First-principles data

a-InGaZnO4 at a low density of 5.24 g/cm³, O atom (bonded to 1 In and 2 Zn; 2.97 Å from the defect) at interstitial H (charge -1; as H on metal; nearest metals Zn at 1.6 Å, In at 2.0 Å, Ga at 2.9 Å, Ga at 3.1 Å and In at 3.3 Å); r2SCAN meta-GGA (remark: not checked against measurements; a learned potential made the glass; usually not the lowest form at this charge; without the cell's charged background, about 0.2 eV higher per unit of positive charge; with the core hole its sign may differ); O 1s XPS binding energy shift (initial-state approximation) referenced to the mean of all O sites in the defect-free film: -0.34 eV; initial-state chemical shift of the O 1s XPS binding energy from the same atom's defect-free value: 0.02 eV
amorphous oxide with a metal composition of In:Ga:Zn = 2:3:1, O atom (bonded to 2 In and 1 Ga; 3.19 Å from the defect) at an O vacancy holding one H (charge -1; as H on metal; the missing O was bonded to 2 In, 1 Ga and 1 Zn; nearest metals In at 1.5 Å, In at 1.8 Å, In at 2.6 Å, In at 2.8 Å and Ga at 3.4 Å); r2SCAN meta-GGA (remark: not checked against measurements; a learned potential made the glass; metals trap two of the electrons, and in HSE06 such forms are almost never as stable as charge +1; without the cell's charged background, about 0.2 eV higher per unit of positive charge; with the core hole its sign may differ); O 1s XPS binding energy shift (initial-state approximation) referenced to the mean of all O sites in the defect-free film: 0.25 eV; initial-state chemical shift of the O 1s XPS binding energy from the same atom's defect-free value: 0.18 eV
amorphous oxide with a metal composition of In:Ga:Zn = 1:1:2, O atom (bonded to 2 In and 2 Zn; 3.25 Å from the defect) at an O vacancy holding two H (charge 0; as two H on metals; the missing O was bonded to 2 In and 2 Zn; nearest metals Zn at 2.1 Å, Zn at 2.2 Å, In at 2.2 Å, In at 2.5 Å and Zn at 3.5 Å); r2SCAN meta-GGA (remark: not checked against measurements; a learned potential made the glass; with the core hole its sign may differ); O 1s XPS binding energy shift (initial-state approximation) referenced to the mean of all O sites in the defect-free film: 0.38 eV; initial-state chemical shift of the O 1s XPS binding energy from the same atom's defect-free value: 0.18 eV
Ga2O3 (amorphous), O atom (bonded to 3 Ga; 3.63 Å from the defect) at an O vacancy holding one H (charge -1; as H on metal; the missing O was bonded to 3 Ga; nearest metals Ga at 1.8 Å, Ga at 1.9 Å, Ga at 2.4 Å, Ga at 3.3 Å and Ga at 3.6 Å); r2SCAN meta-GGA (remark: not checked against measurements; a learned potential made the glass; metals trap two of the electrons, and in HSE06 such forms are almost never as stable as charge +1; without the cell's charged background, about 0.2 eV higher per unit of positive charge; with the core hole its sign may differ); O 1s XPS binding energy shift (initial-state approximation) referenced to the mean of all O sites in the defect-free film: -0.44 eV; initial-state chemical shift of the O 1s XPS binding energy from the same atom's defect-free value: 0.03 eV